DFT results

Q: What does DFT (PBEsol) give for a NiTi martensite(001) slab (t_film = 18.6 Å)?
A: The surface energy per unit area is 1.95 J/m^2.

Q: What does r2SCAN+D3(BJ) give for S at the F position (site 2 of 3) in FrY₂F₇ (Cmmm) (sublattice concentration 1/21)?
A: The calculated largest gap near E_F is 3.986 eV and the calculated highest occupied to lowest unoccupied eigenvalue gap is 1.530 eV.

Q: What does r2SCAN+SOC give for a Pt₄Pd₃(010) slab (Immm) (t_film = 3.9 Å) (remark: doubtful: it includes the strain energy of another functional's geometry)?
A: The surface energy per unit area is 1.91 J/m^2.

Q: What does r2SCAN meta-GGA give for SrZn₂Al₅ (Immm)?
A: The lattice parameter along the a axis is 4.189 Å, the lattice parameter b is 7.300 Å, the c-axis length is 9.994 Å, the density is 3.839 g/cm³, the average nearest-neighbour interatomic distance is 2.624 Å and the minimum nearest-neighbour distance is 2.527 Å.

Q: What does SOGGA give for an YAu₂In(101̄0) slab (P6₃/mmc) (t_film = 12.2 Å) (remark: doubtful)?
A: The electronic DOS in a window of about ±0.2 eV centered on the Fermi energy is 0.558 states/eV per atom.

Q: What does r2SCAN+SOC give for Ta at the Mo position in NbMoSi₂C₄ (P3m1) (sublattice concentration 1/4)?
A: The electronic DOS in a window of about ±0.4 eV centered on the Fermi energy is 0.382 states/eV per atom.

Task: estimate the DFT (PBEsol) result for OsTlO3 (R-3).
Answer: atomic volume 16.4 Å^3/atom

Task: estimate the r2SCAN+D3(BJ) result for Pb substituting for Bi in BiSbTe3 (R3m) (14.3% Pb).
Answer: calculated largest gap near E_F 0.495 eV and calculated highest occupied to lowest unoccupied eigenvalue gap 0.000 eV

Task: estimate the HSE12 result for the (010) surface of Sc2Zr2O7 (C2/m) (4.4 Å film).
Answer: electron affinity (EA) 1.79 eV

Q: What does DFT (PBEsol) give for Sr₂IrAuIn₄ (Amm2)?
A: The bulk modulus K is 58 GPa.

Task: estimate the optB88-vdW result for Cd substituting for In (next to 4 Ag and 8 Ti) in Ti4AgIn3 (Fmmm) (1 in 12).
Answer: electronic DOS in a window of about ±0.4 eV centered on the Fermi energy 1.061 states/eV per atom

Task: estimate the HSE06 hybrid DFT result for Bi at the S position in luzonite (Cu₃AsS₄) (sublattice concentration 1/16) (remark: doubtful: it includes the strain energy of another functional's geometry).
Answer: substitutional energy 2.21 eV

Q: What does r2SCAN-L give for Mg₃ScPt₁₂ (P4/mmm)?
A: The electronic DOS in a window of about ±0.4 eV centered on the Fermi energy is 0.770 states/eV per atom.

Q: What does DFT-LDA give for Sn substituting for Sc in ScTe (P63/mmc) (6.25% Sn)?
A: The electronic DOS in a window of about ±0.4 eV centered on the Fermi energy is 0.572 states/eV per atom.

Q: What does HISS give for the (010) surface of In3Ga2P3Sb2 (Cm) (4.2 Å film)?
A: The calculated smallest direct gap is 2.522 eV.

Q: What does LDA+U give for a BaV₂O₆(010) slab (P2₁/c) (t_film = 5.3 Å) (remark: doubtful: it includes the strain energy of another functional's geometry)?
A: The surface energy per unit area is 0.95 J/m^2.